{"formula": "Sr2HfTiO6", "sg": "I4/m", "xc": "GGA-PBE", "remark": "doubtful", "hole mass (harmonic mean over directions) [m_e]": 2.055}
{"formula": "(0 1 0) In4AlAs2Sb3 surface", "sg": "Cm", "case": "film 6.7 angstroms in thickness", "xc": "PBE+D3(BJ)", "remark": "doubtful: it includes the strain energy of another functional's geometry", "surface energy [J/m²]": 0.7}
{"formula": "(11-20) GaAlNAs surface", "sg": "P3m1", "case": "film 9.0 angstroms in thickness", "xc": "r²SCAN", "electron affinity [eV]": 4.6}
{"formula": "Hf2ZrSe6", "case": "2D slab", "xc": "RPBE", "electron affinity [eV]": 4.9}
{"formula": "SnGe", "sg": "Fmmm", "case": "(100) surface, 5.5 Å film", "xc": "LDA", "remark": "doubtful", "density of states within about 0.2 eV of the Fermi level [states/eV per atom]": 0.469}
{"formula": "InGa3AlN5", "sg": "Cm", "case": "neutral missing gallium atom (v_{Ga}) (site 1 of 3), 30-site supercell", "xc": "HSE06@PBE", "remark": "doubtful", "theoretical widest gap near the Fermi level [eV]": 0.718}
{"formula": "Al3GaP4", "sg": "P-43m", "xc": "PBEsol+D3(BJ)", "highest zone-centre vibration of the computed cell [cm⁻¹]": 447.3, "energy of mixing from AlP and GaP in the F-43m structure [meV/atom]": 1.969}
{"formula": "CoPd", "sg": "C2/m", "case": "(001) surface, 17.5 Å film", "xc": "GGA-PBEsol", "mean distance to the nearest neighbour [Å]": 2.498, "distance between the film's outermost nuclei [Å]": 16.07, "shortest distance between two atoms [Å]": 2.431}